crystal, system, theory, remark, energy relative to B on the surface [eV]
subsurface interstitial B under the Al(111) surface, "2.0 B atoms/nm², most stable site 2.15 to 4.3 Å deep", BEEF-vdW on rescaled rev-vdW-DF2 geometries, "the same calculation in rev-vdW-DF2 missed its lab check on pure metals; reference state: a whole plane shifted sideways, so it may depend on the slab's size", -0.22